DFT results

the aqueous half-reaction [GeF2(OH)2(H2O)2] + 2 H⁺ + 2 e⁻ ⇌ [GeF2(H2O)] + 3 H2O was studied in r2SCAN-D4/SMD//B3LYP-D4 with 12 explicit outer waters (remark: the method's mean absolute error on like measurements is 0.30 V), where its standard electrode potential vs SHE equals -0.25 V.
Within PBE0-D3(BJ)/SMD//B3LYP-D4, the aqueous cleavage of the Si-O bond of Si(OSiH3)2F-OSiH3 (a cluster model of SiO2) by water (helped by acetic acid) (3 further explicit waters, etchant at 1 mol/L, associative path) (remark: this method missed its lab check) is found to have a largest free energy barrier at 25 °C measured from the reactants or any preceding minimum of 61.8 kJ/mol and a log10 of the pseudo-first-order Eyring rate constant per bond in s⁻¹ at 25 °C and 1 mol/L etchant of 2.0.
N_O-H complex near the a-SiO2/a-InGaZnO4 interface (1.1 Å into the amorphous InGaZnO4 from interface 2) was studied in HISS (remark: one site in one model; the defect moves or rebonds away from this site; an unsure charge correction; the passivant doesn't stay bonded at the defect; includes a wider rearrangement of the stack; not checked against measurements), where its passivation reaction energy referenced to H2 molecules, with the Fermi level at mid-gap of amorphous InGaZnO4 (negative = exothermic) equals -0.97 eV.
scandium and chlorine co-doped monoclinic Hf0.5Zr0.5O2 (P21/c) with cation-site and anion-site dopant fractions of 6.25% and 3.12% respectively (stress-free, one quasi-random Hf15Zr15Sc2O62Cl2 cell) was studied in r2SCAN+rVV10, where its effective coordination number of Sc equals 6.0, its average length of bonds to Sc equals 2.141 Å, its effective coordination number of Hf equals 6.7, its average length of bonds to Hf equals 2.132 Å, its effective coordination number of Zr equals 6.6 and its average length of bonds to Zr equals 2.146 Å.